Q: What does r2SCAN+rVV10 give for the band of the bend of OH bonded to Ga (mixed with the bend of OH bonded to Ga and In; bend of OH bonded to two Zn; one mode per cell) at the reacting site after the step O-AlCl2* + H2O → O-AlCl(OH)* + HCl (earlier: AlCl3 monomer binds at O-H and loses Cl as HCl) on a-InGaZnO4 with 6.9 surface OH sites per nm² (lateral cell size 1.2 nm²) (remark: such values missed their lab check in r2SCAN+rVV10; one small patch, and a learned potential made the glass; noisy force constants; the product may have lower forms)?
A: The band position (harmonic approximation) is 891 cm-1.

Task: estimate the PBEsol result for the band of the antisymmetric Hf-O stretch of O bonded to C and Hf (mixed with the O-C stretch of CH3 bonded to O; one mode per cell) at the reacting site after the step Si-H* + Hf(OMe)4 → Si-Hf(OMe)3* + MeOH on (2×1)-reconstructed Si(100) surface with each dimer atom capped by a single H (lateral cell size 1.2 nm²) (remark: the product may have lower forms).
Answer: band position (harmonic approximation) 501 cm-1

Task: estimate the r2SCAN+rVV10 result for the band of the Mo-Cl stretch of Cl bonded to Mo and W (mixed with the Mo-Cl stretch of Cl bonded to Mo and two W; one mode per cell) at the reacting site before the step MoCl3* → MoCl2* + Cl* (earlier: MoCl5 dissociates at its bond to Cl, then the fragment gives Cl to the face) on bare (110)-oriented W (lateral cell size 1.1 nm²) (remark: such values missed their lab check in r2SCAN+rVV10; one Cl had left the Mo atom beforehand, which the equation doesn't show).
Answer: band position (harmonic approximation) 308 cm-1

Q: What does r2SCAN+rVV10 give for the band of the Si-O stretch of OH bonded to Si (mixed with the bend of OH bonded to Si; motion of the slab's own bonds; the higher in wavenumber of 2 such; 5 modes per cell) at the reacting site after the step O-MoOCl3* + H → O-MoOCl2* + HCl (earlier: MoOCl4 binds at O-H and loses Cl as HCl) on (101)-oriented alpha-cristobalite SiO2 with 4.9 Q3 Si-OH surface sites per nm² (lateral cell size 1.6 nm²) (remark: such values missed their lab check in r2SCAN+rVV10; the product may have lower forms)?
A: The harmonic band position averaged over modes with intensities as weights is 966 cm-1 and the harmonic frequency with H replaced by D is 924 cm-1.

Task: estimate the r2SCAN+rVV10 result for the band of the symmetric stretch of H bonded to Mo and Si (mixed with the antisymmetric stretch of H bonded to Mo and Si; 2 modes per cell) at the reacting site after the step SiH4 → SiH3* + H* on bare (110)-oriented Mo (lateral cell size 1.1 nm²) (remark: such values missed their lab check in r2SCAN+rVV10; the product may have lower forms).
Answer: harmonic band position averaged over modes with intensities as weights 1509 cm-1 and harmonic frequency with H replaced by D 1073 cm-1

Q: What does PBEsol give for the band of the antisymmetric Hf-O stretch of O bonded to two Al and Hf (mixed with the skeletal bend at Al bonded to six O; the higher in wavenumber of 2 such; one mode per cell) at the reacting site after the step O-H* + (O)2HfCl2* → (O)3HfCl* + HCl (earlier: HfCl4 binds at O-H and loses Cl as HCl, then the grafted group loses Cl as HCl to another O-H) on hydroxylated α-Al2O3(0001) surface with 15.3 bridging OH groups per nm² (lateral cell size 1.4 nm²) (remark: such values missed their lab check in r2SCAN+rVV10; the product may have lower forms; less sure, as it couples to atoms that were held)?
A: The band position (harmonic approximation) is 776 cm-1.

Task: estimate the r2SCAN result for a Cl–N defect pair (Cl(Se)–N(Se)) in 2H-WSe2 (P6_3/mmc) (2H polytype, at the measured lattice, charge 0, C3v symmetry, local vibrational mode: the 2nd highest of 3).
Answer: harmonic wavenumber ν̃ 576 cm-1, harmonic LVM frequency (defect nitrogen as ¹⁵N instead of ¹⁴N) 558 cm-1 and ν̃_harm (³⁵Cl → ³⁷Cl at the defect's Cl) 575 cm-1

Task: estimate the HSE06 at r2SCAN's lattice result for a Li–Mn defect pair (Li(Ga)–Mn(Ga)) in GaN (charge 0, Cs symmetry, local vibrational mode: the highest of 7, mostly of atoms other than the defect's Li).
Answer: harmonic wavenumber ν̃ 798 cm-1

Q: What does PBEsol at r2SCAN's lattice give for Ge on Y's site next to interstitial H in cubic Y2O3 (Ia-3) (charge 0, C1 symmetry, local vibrational mode: the 3rd highest of 3, a bend or wag of H across its bond to O)?
A: The harmonic wavenumber ν̃ is 704 cm-1.

Task: estimate the PBEsol result for the band of the antisymmetric N-H stretch of hydrogen-bonded NH2 bonded to Si (one mode per cell) at the reacting site before the step N-H* + SiMe3(NMe2) → N-SiMe3* + HNMe2 on amorphous Si3N4 with surface NH2 (4.3 nm⁻²) and NH (4.3 nm⁻²) (lateral cell size 1.2 nm²) (remark: such values missed their lab check in r2SCAN+rVV10; one small patch, and a learned potential made the glass).
Answer: band position (harmonic approximation) 3540 cm-1

Q: What does r2SCAN+rVV10 give for a gain peak (mostly the C-H stretch of CH3 bonded to Al and Hf; the lower in wavenumber of 2 such) in the infrared difference spectrum (after less before, reacting groups only, field normal to the surface, 20 cm-1 line width) of the step O-H* + AlMe3 → O-AlMe2* + CH4 on OH-covered monoclinic HfO2(-111) (2.3 terminal OH nm⁻², 2.3 bridging OH nm⁻²) (lateral cell size 1.3 nm²) (remark: such values missed their lab check in r2SCAN+rVV10; the product may have lower forms)?
A: The band position (harmonic approximation) is 2936 cm-1.

Q: What does rev-vdW-DF2 give for the band of the skeletal bend at Ge bonded to three Ge and N (mixed with the motion of the slab's own bonds; torsion of CH3 bonded to N; one mode per cell) at the reacting site after the step SiMe3(NMe2) → SiMe3* + NMe2* on pristine Ge(100) in the p(2×2) asymmetric-dimer structure (lateral cell size 1.3 nm²) (remark: the product may have lower forms)?
A: The band position (harmonic approximation) is 289 cm-1.

Q: What does HSE06 at r2SCAN's lattice give for C on O's site next to Hf on Zr's site in monoclinic ZrO2 (P21/c) (charge +4, at a 3-fold site of O, C1 symmetry, local vibrational mode: the highest of 3) (remark: its lab check passed, but had no case like this; the structure may be metastable in r2SCAN)?
A: The harmonic wavenumber ν̃ is 1358 cm-1.

Task: estimate the r2SCAN+rVV10 result for a gain peak (mostly the antisymmetric deformation of CH3 bonded to C; the lower in wavenumber of 2 such) in the infrared difference spectrum (after less before, reacting groups only, field normal to the surface, 20 cm-1 line width) of the step Cu(acac)2 → Cu(acac)* + acac* on bare (0001)-oriented Ru (lateral cell size 1.0 nm²) (remark: such values missed their lab check in r2SCAN+rVV10; the product may have lower forms).
Answer: band position (harmonic approximation) 1446 cm-1

Q: What does rev-vdW-DF2 give for the band of the in-plane vibration of H bonded to three Ir (the higher in wavenumber of 2 such; one mode per cell) at the reacting site after the step SiHMe3 → SiMe3* + H* on bare Ir(111) (1.0 nm² cell) (remark: such values missed their lab check in r2SCAN+rVV10; the product may have lower forms)?
A: The band position (harmonic approximation) is 668 cm-1.

Task: estimate the r2SCAN result for a S–vacancy defect pair (S(O)–V(Zn)) in ZnO (charge -2, Cs symmetry, local vibrational mode: the 3rd highest of 4 found about its light atoms, mainly a stretch of Zn-S, in a phonon gap) (remark: its lab check passed, but had no case like this).
Answer: harmonic wavenumber ν̃ 320 cm-1 and harmonic vibrational wavenumber after ³²S → ³⁴S isotopic substitution at the S atom of the defect 317 cm-1

Q: What does PBEsol give for the band of the skeletal bend at Ti bonded to three N and three O (mixed with the motion of the slab's own bonds; 4 modes per cell) on O-capped TiN(111), 1 ML O at next-layer N sites, H on one O in three (lateral cell size 0.9 nm²) (remark: such values missed their lab check in r2SCAN+rVV10; an idealized termination; less sure, as it couples to atoms that were held)?
A: The harmonic band position averaged over modes with intensities as weights is 307 cm-1.

Q: What does r2SCAN give for substitutional Al on the La site (Al(La)) in hexagonal La2O3 (charge -1, Cs but nearly C3v symmetry, local vibrational mode: the 2nd highest of 4) (remark: its lab check passed, but had no case like this)?
A: The harmonic wavenumber ν̃ is 683 cm-1.